First-principles data

| formula | method | remark | rigid work of separation [J/m²] | out-of-plane spacing between the 2D layer and the electrode [Å] | work function Φ of the contact [eV] | vacuum level shift on adding the 2D layer [eV] |
|---|---|---|---|---|---|---|
| NbS2 contact to 1L MoS2 | r2SCAN+rVV10 | - | 0.309 | 3.27 | 6.30 | -0.347 |
| monolayer HfS2 on Sn(100) | r2SCAN+rVV10 | - | 0.400 | 3.21 | 4.20 | 0.922 |
| Ti(10-10) contact to 1L PtTe2 | r2SCAN+rVV10 | the sheet didn't stay whole | 3.45 | 1.66 | 3.96 | 0.736 |
| NbS2 contact to 1L MoSi2N4 | r2SCAN+rVV10 | - | 0.329 | 3.28 | 6.28 | -0.828 |
| ZrSiTe contact to 1L SnS2 | r2SCAN+rVV10 | - | 0.248 | 3.48 | 4.91 | 0.318 |
| WSi2(110) contact to 1L WSi2N4 | r2SCAN+rVV10 | - | 0.391 | 3.51 | 4.34 | -0.457 |
| W(110) contact to 1L MoS2 | r2SCAN+rVV10 | the sheet didn't stay whole | 1.92 | 2.22 | 4.90 | 0.0468 |
| Al(100) contact to 1L Bi2Se3 | r2SCAN+rVV10 | - | 0.491 | 2.73 | 4.37 | 0.292 |